TlYS₂ (space group R-3m) was studied in r²SCAN+rVV10, where its calculated E_gap equals 1.7 eV.
ordered W₀.₅Mo₀.₅O₂ (space group P2₁) was studied in HSEsol, where its calculated E_gap equals 0.0 eV.